Cl at the Σ3 STGB (boundary plane (111), tilt axis [11̄0]) in bcc W, interstitially segregated, 2.87 solute atoms per square nanometre by LAK + Landauer transport (remark: the same calculation in r2SCAN missed its lab check on pure metals' clean boundaries; the solute changed the boundary's structure; the functionals differ widely on the added resistance; may not be converged; the boundary changed form in its last relaxation) → solute-induced increase in specific grain boundary resistance -0.33 fΩ m², specific resistance 1.35 fΩ m², mean reflection coefficient for electrons 49.8 %, G/A (Landauer) 0.3697 ×10¹⁵ S/m²
B at the Σ7 (111) twist grain boundary in fcc Cu, interstitial, 2.58 solute atoms per nm² by r2SCAN + Landauer transport (remark: this method missed its lab check on pure metals' clean boundaries; the solute changed the boundary's structure; may not be converged) → solute-induced increase in specific grain boundary resistance 0.136 fΩ m², specific resistance 0.240 fΩ m², mean reflection coefficient for electrons 21.1 %, G/A (Landauer) 0.8803 ×10¹⁵ S/m²